| Compound | Space group | Case | Theory | Calculated energy band gap [eV] |
|---|---|---|---|---|
| SnAl$_{6}$ZnN$_{8}$ | Pm | -4.5% uniaxial strain along [010], other dimensions held | HSE06@PBE | 3.56 |
| InTaC2 | P63mc | on the lattice of InVC2 | HSE06 | 0.91 |